Relaxed structures from a DFT study of S on As's site next to a vacancy of Ga in GaAs (F-43m)

They can include metastable forms and reference structures, such as a clean host or a free molecule. Learned potentials proposed many of the starting structures, and made any amorphous part.

A periodic cell (As107Ga107S, charge -1, net moment 1 μB), relaxed in HSE06:
215
Lattice="0 0 -17.0037 17.0042 0 0 0 -17.0043 0" pbc="T T T"
Ga 5.681 -16.998 -16.999
Ga 2.842 -14.149 -16.996
As 1.437 -15.576 -15.582
As 7.096 -15.583 -15.583
As 12.762 -15.596 -15.6
As 9.925 -12.753 -15.59
As 15.588 -12.761 -15.595
As 4.26 -12.741 -15.578
As 1.417 -9.92 -15.586
As 7.088 -9.91 -15.588
As 12.756 -9.916 -15.593
As 4.244 -7.08 -15.594
As 9.926 -7.075 -15.595
As 15.595 -7.073 -15.605
As 1.399 -4.231 -15.638
As 7.079 -4.247 -15.595
As 12.801 -4.235 -15.64
As 4.257 -1.399 -15.581
As 9.929 -1.418 -15.598
As 15.624 -1.432 -15.643
Ga 2.839 -16.998 -14.157
Ga 0 -14.17 -14.17
Ga 5.672 -14.169 -14.166
Ga 11.346 -14.176 -14.178
Ga 2.833 -11.331 -14.164
Ga 8.506 -11.333 -14.174
Ga 14.173 -11.337 -14.178
Ga -0.001 -8.492 -14.181
Ga 5.665 -8.492 -14.173
Ga 11.339 -8.497 -14.176
Ga 8.503 -5.662 -14.177
Ga 14.176 -5.661 -14.192
Ga 2.824 -5.641 -14.202
Ga 0.006 -2.834 -14.186
Ga 5.668 -2.834 -14.17
Ga 11.366 -2.835 -14.201
Ga 8.512 -0.004 -14.172
Ga 14.199 -0.013 -14.209
As 9.925 -15.588 -12.756
As 15.591 -15.597 -12.763
As 12.756 -12.754 -12.758
As 7.087 -12.749 -12.751
As 9.92 -9.915 -12.756
As 15.589 -9.915 -12.76
As 1.417 -7.068 -12.769
As 7.085 -7.077 -12.754
As 12.756 -7.076 -12.764
As 4.244 -4.247 -12.759
As 9.929 -4.244 -12.768
As 15.589 -4.247 -12.763
As 1.415 -1.418 -12.755
As 7.085 -1.415 -12.753
As 12.772 -1.417 -12.773
As 4.255 -15.583 -12.743
As 1.418 -12.754 -12.749
As 4.25 -9.91 -12.75
Ga 2.829 -14.174 -11.325
Ga 8.503 -14.173 -11.335
Ga 14.172 -14.178 -11.342
Ga 5.665 -11.334 -11.333
Ga 11.337 -11.336 -11.34
Ga 17.001 -11.333 -11.334
Ga 2.828 -8.488 -11.337
Ga 8.501 -8.498 -11.337
Ga 14.172 -8.496 -11.342
Ga -0.001 -5.663 -11.338
Ga 5.661 -5.662 -11.335
Ga 11.339 -5.662 -11.34
Ga 2.827 -2.836 -11.331
Ga 8.504 -2.832 -11.335
Ga 14.176 -2.833 -11.337
Ga 5.666 -0.004 -11.325
Ga 11.345 -0.006 -11.344
Ga 17.001 -0.007 -11.331
As 1.413 -15.595 -9.911
As 7.083 -15.588 -9.914
As 12.754 -15.592 -9.922
As 4.248 -12.753 -9.913
As 9.918 -12.752 -9.92
As 15.589 -12.761 -9.922
As 1.415 -9.913 -9.915
As 7.082 -9.915 -9.918
As 12.752 -9.916 -9.925
As 4.244 -7.075 -9.912
As 9.916 -7.079 -9.922
As 15.584 -7.079 -9.92
As 1.41 -4.248 -9.914
As 7.07 -4.244 -9.909
As 12.754 -4.249 -9.92
As 4.24 -1.418 -9.909
As 9.921 -1.418 -9.917
As 15.586 -1.42 -9.911
Ga 5.66 -14.176 -8.492
Ga 11.334 -14.175 -8.504
Ga 16.995 -14.184 -8.49
Ga 2.827 -11.341 -8.492
Ga 8.499 -11.336 -8.501
Ga 14.168 -11.341 -8.51
Ga 5.662 -8.498 -8.5
Ga 11.335 -8.498 -8.503
Ga 17 -8.493 -8.493
Ga 2.822 -5.661 -8.484
Ga 8.498 -5.662 -8.5
Ga 14.179 -5.655 -8.488
Ga 5.637 -2.836 -8.472
Ga 11.347 -2.829 -8.492
Ga 16.995 -2.843 -8.476
Ga 2.81 -0.02 -8.476
Ga 8.494 -0.006 -8.493
Ga 14.167 -0.001 -8.489
As 4.238 -15.596 -7.076
As 9.916 -15.592 -7.084
As 15.589 -15.598 -7.071
As 1.415 -12.77 -7.073
As 7.08 -12.754 -7.082
As 12.748 -12.753 -7.09
As 4.245 -9.917 -7.082
As 9.913 -9.916 -7.087
As 15.584 -9.927 -7.091
As 1.403 -7.071 -7.069
As 7.075 -7.077 -7.082
As 12.75 -7.084 -7.088
As 9.918 -4.249 -7.085
As 15.573 -4.245 -7.06
As 1.383 -1.414 -7.051
As 7.065 -1.418 -7.067
As 12.767 -1.427 -7.072
As 4.198 -4.235 -7.037
Ga 8.496 -14.179 -5.667
Ga 14.163 -14.179 -5.675
Ga 5.66 -11.338 -5.665
Ga 11.329 -11.341 -5.671
Ga 17.001 -11.342 -5.667
Ga 2.826 -8.493 -5.666
Ga 8.496 -8.496 -5.667
Ga 14.167 -8.508 -5.672
Ga 5.646 -5.662 -5.663
Ga 11.349 -5.655 -5.661
Ga 8.501 -2.833 -5.662
Ga 11.349 -0.001 -5.672
Ga 2.814 -14.205 -5.638
Ga 0.015 -5.628 -5.616
Ga 2.706 -2.867 -5.572
Ga 14.245 -2.75 -5.594
Ga 16.888 -0.086 -5.591
Ga 5.629 -0.014 -5.639
As 4.243 -12.761 -4.25
As 9.916 -12.76 -4.25
As 15.586 -12.762 -4.253
As 1.413 -9.92 -4.253
As 12.747 -9.926 -4.255
As 9.918 -7.08 -4.255
As 15.575 -7.095 -4.265
As 12.777 -4.245 -4.266
As 9.927 -1.42 -4.253
As 1.383 -15.637 -4.234
As 7.075 -15.597 -4.248
As 12.766 -15.597 -4.25
As 7.078 -9.915 -4.25
As 4.234 -7.074 -4.244
As 7.075 -4.247 -4.249
As 4.194 -1.433 -4.214
As 1.229 -4.173 -4.083
As 15.762 -1.613 -4.074
Ga 14.246 -0.084 -2.951
Ga 2.756 -5.636 -2.882
Ga 0.002 -14.181 -2.832
Ga 5.668 -14.17 -2.835
Ga 11.347 -14.183 -2.843
Ga 2.831 -11.334 -2.836
Ga 8.504 -11.333 -2.838
Ga 14.172 -11.342 -2.838
Ga 5.657 -8.492 -2.835
Ga 11.345 -8.493 -2.839
Ga 16.998 -8.493 -2.84
Ga 8.5 -5.663 -2.835
Ga 14.22 -5.631 -2.825
Ga 5.653 -2.834 -2.828
Ga 11.362 -2.843 -2.844
Ga 2.811 0 -2.767
Ga 8.507 -0.007 -2.838
As 15.747 -4.178 -1.6
As 15.603 -15.636 -1.451
As 12.786 -1.412 -1.452
As 4.256 -15.576 -1.397
As 9.927 -15.595 -1.421
As 1.416 -12.751 -1.418
As 7.089 -12.754 -1.416
As 12.765 -12.77 -1.419
As 4.252 -9.92 -1.417
As 9.923 -9.913 -1.42
As 15.586 -9.92 -1.422
As 1.419 -7.092 -1.418
As 7.07 -7.069 -1.417
As 12.769 -7.072 -1.432
As 4.2 -4.231 -1.436
As 9.924 -4.248 -1.425
S 1.476 -1.356 -1.358
As 7.083 -1.418 -1.419
Ga 16.961 -5.637 -0.077
Ga 14.263 -2.863 -0.126
Ga 8.513 -14.174 -0.005
Ga 14.2 -14.204 -0.02
Ga -0.001 -11.334 -0.003
Ga 5.674 -11.33 -0.002
Ga 11.347 -11.341 -0.008
Ga 2.827 -8.503 -0.007
Ga 8.501 -8.488 -0.006
Ga 14.173 -8.493 -0.008
Ga 11.354 -5.661 -0.013
Ga 5.636 -5.641 -0.011
Ga 2.82 -2.767 -0.015
Ga 8.507 -2.836 -0.007
Ga 0.067 0.001 -0.023
Ga 11.361 -0.019 -0.024
